BaPd2Ge (Pmmn) was studied in r2SCAN, where its volume equals 23.6 Å3/atom.